Crystal, Symmetry, Case, Theory, Result
hexagonal TaRu3, P63/mmc, -, LAK, electronic density of states near the Fermi level (within about 0.2 eV) 1.128 states/eV per atom
cubic tetranickel nitride, -, +2.4% biaxial strain parallel to (001), DFT-LDA, electronic density of states near the Fermi level (within about 0.2 eV) 1.696 states/eV per atom; spin polarization near E_F -50.61 %; maximum spin magnetic moment on a single atom 0.634 Bohr magnetons
RbNaIn2Si2, P4mm, on the lattice of KNaIn2Si2, GAM, electronic density of states near the Fermi level (within about 0.2 eV) 0.161 states/eV per atom
MgAuZn2Se4, I-42m, -, DFT-LDA, electronic density of states near the Fermi level (within about 0.2 eV) 0.595 states/eV per atom
rhombohedral Ga2Se2Te, R-3m, -, rVV10, electronic density of states near the Fermi level (within about 0.2 eV) 0.327 states/eV per atom; shear modulus (VRH average) 11.62 GPa; E_VRH 31.67 GPa; C11 89.78 GPa; C12 40.15 GPa; C13 21.55 GPa
Cr3Ge, Pm-3n, -, AM05, electronic density of states near the Fermi level (within about 0.2 eV) 0.763 states/eV per atom
tetragonal SrPd2Au4, I4/mmm, -, DFT (PBEsol), electronic density of states near the Fermi level (within about 0.2 eV) 0.370 states/eV per atom; shear modulus (VRH average) 39.60 GPa; E_VRH 107.7 GPa; C11 172.0 GPa; C12 127.2 GPa; C13 84.88 GPa
cubic Li2RuIn, F-43m, -, HSE12, electronic density of states near the Fermi level (within about 0.2 eV) 0.354 states/eV per atom; Fermi-surface average of v_F 6.256 10⁵ m/s; shear modulus (VRH average) 28.52 GPa; E_VRH 76.76 GPa; C11 98.54 GPa; C12 75.12 GPa